First-principles data

Task: estimate the GGA-PBEsol result for CuAg2TaSSe3 (Cm).
Answer: aggregate compressional wave velocity VP 2.962 km/s, aggregate shear-wave velocity VS 1.638 km/s and Debye temperature derived from elastic moduli 184.5 K

Task: estimate the GGA-PBEsol result for orthorhombic Co2 Ni1 Pt6 (Fmmm).
Answer: aggregate compressional wave velocity VP 4.777 km/s, aggregate shear-wave velocity VS 2.493 km/s and Debye temperature derived from elastic moduli 347.4 K

Q: What does MACE-MPA-0 (machine-learned potential) give for cubic Nb1 Rh1 Ta1 Ti1 (F-43m)?
A: The aggregate compressional wave velocity VP is 5.558 km/s, the aggregate shear-wave velocity VS is 2.469 km/s and the Debye temperature derived from elastic moduli is 325.9 K.

Q: What does GGA-PBEsol give for monoclinic ordered Mg0.25Hg0.25Zn0.25Cd0.25S (Cm)?
A: The aggregate compressional wave velocity VP is 4.330 km/s, the aggregate shear-wave velocity VS is 2.046 km/s and the Debye temperature derived from elastic moduli is 241.6 K.